First-principles data

[r2SCAN ΔSCF on r2SCAN+rVV10 geometries] bare W(110), C atom (in C8H21N2Si; bonded to 2 H, N and C; C-N 1.46 Å, C-C 1.52 Å; one of 2 alike) of reacted SiH2(NEt2)2 (split into C8H21N2Si (on W) and H (on W)), coverage 0.67 per nm² (remark: not checked against measurements; other products may be lower; the hole is probably overscreened in this small cell; a charge-transfer final state, so the main line may lie higher): core-level C 1s binding-energy shift (relative to C bonded to 2 H, N and C in gaseous SiH2(NEt2)2, after adding the adsorbate-free surface's work function) = -0.26 eV, final-state (screening) part of the C 1s shift (relative to C bonded to 2 H, N and C in gaseous SiH2(NEt2)2, after adding the adsorbate-free surface's work function) = -1.54 eV
[r2SCAN+rVV10] IrAl/Zn0.67Mg0.33O/IrAl stack in short circuit ((0001)-oriented wurtzite film, Al-terminated (001) electrodes), thickness 8 cation planes, zigzag-chain ordered alloy (minority cation), CsCl-type IrAl electrodes strained to the film's lattice, monodomain (remark: not checked against measurements): bulk ⟨Δz⟩ (mean out-of-plane polar cation–anion offset) = 0.61 angstrom